First-principles data

1. Bi3 In3 Ni7 Pb1 Th1 Zr6 [No. 146], temperature: 900, bands: hse06, doping: 19: Boltzmann transport in two models of scattering (r2SCAN's bands fitted to HSE06's, with spin-orbit coupling) two-signed thermopower at 900 K -149 μV/K